r²SCAN predicts that the (0001) surface of Li8ThO6 (R-3) has a γ_surf of 0.69 J/m2.
r²SCAN gives hexagonal BaCa2H5F (10-13) (P-62m, #189) a γ_surf of 0.50 J/m2.
r²SCAN gives triclinic NiAl3Si2O10 (P-1, #2) an E_form of -2.83 eV/atom.
r²SCAN predicts that tetragonal BaPt2Zn2 (I4/mmm, #139) has an E_form of -0.71 eV/atom.
r²SCAN predicts that rhombohedral VO (R-3, #148) has a maximum magnetic moment on an individual atom of 1.57 μB, a magnetization of 0.00 T and an energy of the lowest non-ferromagnetic order relative to the ferromagnetic state of -159.2 meV per magnetic atom.
a learned potential, on a structure that the potential relaxed and DFT didn't gives orthorhombic Cu4SeS5 (Pmmn, #59) an equilibrium volume V0 from ML force field relaxation only (no DFT relaxation) of 17.39 Å^3/atom, a MLIP formation energy (MLIP-relaxed structure, no DFT relaxation) of -0.080 eV/atom and a machine-learned force field energy above the hull of competing phases (MLFF-optimised geometry, not optimised by DFT) of 124 meV per atom.
r²SCAN predicts that hexagonal BaO (P63/mmc, #194) has a crystallographic density Dx of 5.12 g cm⁻³, a decomposition energy ΔEd (compound minus competing phases) of 42 meV per atom and a cohesive energy Ec of 5.16 eV/atom. Experiment gives BaO (Fm-3m) a density of 5.992 g/cm³ and a cohesive energy of 5.0837 eV per atom (0 K).
r²SCAN gives tetragonal KAlSi2P4 (I-4m2, #119) a net magnetic moment μ of 0.00 Bohr magnetons per atom.